{"formula": "near-interface Ge vacancy in GeO₂/Ge(001)", "case": "Ge side of interface 1, 2.1 Å in, site bound to 4 Ge", "xc": "HISS", "remark": "one site in one model; shallow levels aren't counted; the defect moves or rebonds away from this site; includes a wider rearrangement of the stack", "equilibrium charge state at EF = E_VBM of Ge [e]": 0.00, "stable defect charge at the n-type limit of the Ge gap (EF = E_CBM) [e]": -2}
{"formula": "amorphous In-Ga-Zn oxide (In:Ga:Zn = 1:1:2)", "case": "In atom (with a share of the trapped electrons; neighbours O at 2.15, 2.15, 2.22 and 2.31 Å; H at 2.37 Å; nearest metal Ga at 2.74 Å; 2.03 Å from the defect) at an O vacancy holding one H (charge -1; as H on metal; the missing O was bonded to 1 In, 1 Ga and 2 Zn; nearest metals In at 2.0 Å, Zn at 2.0 Å, Zn at 2.1 Å, Ga at 2.2 Å and Zn at 3.4 Å)", "xc": "r2SCAN ΔSCF", "remark": "not checked against measurements; a learned potential made the glass; metals trap two of the electrons, and in HSE06 such forms are almost never as stable as charge +1; without the cell's charged background, about 0.2 eV higher per unit of positive charge", "In 3d core-level shift (CLS) from the mean In binding energy in the pristine film [eV]": -0.26}